Calculated properties

[DFT (r2SCAN)] half-Heusler TaCoSn: shear modulus = 96 GPa, tensile modulus = 243 GPa